## PuHF (space group P4/nmm)
HSE06 results
calculated bandgap: 0.00 eV

## Sc6Rh5Ag (space group Immm)
r²SCAN results
width of the hyperbolic frequency range: 0.00 eV
interband ε2 averaged over 800–2500 nm: 36

## Na2Cu(CO3)(PO4) (space group P21/m)
r2SCAN shifted to the HSE06 gap results
real part of the refractive index at 589 nm with the electric field 13° off the a axis: 1.96
principal refractive index at 589 nm (axis inclined 11° to c): 2.38
refractive index nb at 589 nm: 2.72

## BaH₆O₆Sn (space group P2₁/c)
r²SCAN results
dNN(O–H): 0.96 angstrom
dNN(Sn–O): 2.04 angstrom
dNN(Ba–O): 2.71 angstrom

## rhombohedral IKO₃
r²SCAN results
formation energy: -0.99 eV per atom
experimental value: IKO3 (P1): formation enthalpy -121.69 kcal/mol, or -1.0554 eV/atom (298 K)

## Ca2HfTiP4 (space group P2/m)
r²SCAN results
mean net atomic charge of Ca from Bader analysis: 1.41 e
mean net atomic charge of Hf from Bader analysis: 1.95 e
mean net atomic charge of Ti from Bader analysis: 1.67 e
mean net atomic charge of P from Bader analysis: -1.61 e

## Co₂MgNb (space group P4/mmm)
r²SCAN results
PDOS(EF) of niobium 4d orbitals per eV per atom of Nb: 0.35
PDOS(EF) of cobalt 3d orbitals per eV per atom of Co: 0.35

## GaNi₅Ti₆ (space group P1̄)
r²SCAN results
PDOS(EF) of titanium 3d orbitals per eV per atom of Ti: 0.88
PDOS(EF) of nickel 3d orbitals per eV per atom of Ni: 0.41
PDOS(EF) of gallium 4s orbitals per eV per atom of Ga: 0.022
PDOS(EF) of gallium 4p orbitals per eV per atom of Ga: 0.33

## NaEuAs2O7 (space group C2)
r²SCAN results
site-projected magnetic moment of Eu: 5.91 μB

## C₁₂H₁₂Br₂CdN₂ (space group C2/c)
r2SCAN+rVV10 results
elastic stiffness constant C11: 24.3 GPa
elastic stiffness constant C12: 11.9 GPa
elastic stiffness constant C13: 16.8 GPa
elastic stiffness constant C22: 30.5 GPa
elastic stiffness constant C23: 8.8 GPa
elastic stiffness constant C33: 25.6 GPa

## CaCu2 (space group P6/mmm)
r²SCAN results
PDOS(EF) of calcium 3d orbitals per eV per atom of Ca: 0.33
PDOS(EF) of copper 3d orbitals per eV per atom of Cu: 0.065

## MnS₄Zn₃ (space group P4̄3m)
r²SCAN results
dNN(Zn–S): 2.34 angstrom
dNN(Mn–S): 2.40 angstrom

## Zr2TiNi4Sb4 (space group Pm)
r²SCAN results
calculated band-gap energy (incl. SOC): 0.00 eV

## rocksalt OYb
r²SCAN results
per-atom electron population of the occupied Yb(5d) states: 1.1
Yb 5d-band center vs. EF (occupied states): -4.96 eV
per-atom electron population of the occupied Yb(4f) states: 13.7
Yb 4f-band center vs. EF (occupied states): -0.31 eV
per-atom electron population of the occupied O(2p) states: 4.8
O 2p-band center vs. EF (occupied states): -5.88 eV

## DyH₆O₆P₃ (space group C2/m)
r2SCAN+rVV10 results
remark: 4f levels left out
calculated direct-gap volume deformation potential aV: 3.06 eV
modulus of hydrostatic compression: 15.5 GPa

## CrIr2Pt (space group P4/mmm)
r²SCAN results
N(EF) with SOC: 0.77 per eV per atom
cohesive energy including spin-orbit coupling: 5.58 eV per atom

## C₂Ga₂Mn₃Nb (space group P3m1)
r²SCAN results
dNN(Mn–C): 2.01 angstrom
dNN(Nb–C): 2.15 angstrom
dNN(Mn–Ga): 2.66 angstrom

## CrPtSe₄ (space group C2/m)
r2SCAN+rVV10 results
N(EF) with SOC: 0.35 per eV per atom

## CsS₃TbZn (space group Cmcm)
r2SCAN+rVV10 shifted to the HSE06 gap results
refractive index in the long-wavelength limit: 2.17
ε∞: 4.70
n at 589 nm: 2.26
long-wavelength birefringence: 0.100
589 nm birefringence: 0.119
Abbe value: 18

## MnRuSiV (space group F4̄3m)
r²SCAN results
bulk modulus K: 279 GPa

## padmaite (BiPdSe)
r²SCAN results
σ_abs/V for a small spherical nanoparticle in water at λ = 400–700 nm: 13 μm²/μm³
σ_abs/V for a small spherical nanoparticle in water at λ = 700–1350 nm: 5.3 μm²/μm³

## Ga₂NiPt (space group C2/m)
r²SCAN results
per-atom electron population of the occupied Ni(3d) states: 8.9
Ni 3d-band center vs. EF (occupied states): -2.14 eV
per-atom electron population of the occupied Pt(5d) states: 9.0
Pt 5d-band center vs. EF (occupied states): -3.91 eV
per-atom electron population of the occupied Ga(4s) states: 1.1
Ga 4s-band center vs. EF (occupied states): -7.22 eV

## BiCu2AlSe4 (space group I-42m)
r2SCAN shifted to the HSE06 gap+SOC results
refractive index perpendicular to the c axis at 589 nm: 2.76
RI at 589 nm (along c): 3.38

## Zr6MnFe (space group Amm2)
r²SCAN results
PDOS(EF) of zirconium 4d orbitals per eV per atom of Zr: 0.85
PDOS(EF) of manganese 3d orbitals per eV per atom of Mn: 0.55
PDOS(EF) of iron 3d orbitals per eV per atom of Fe: 0.60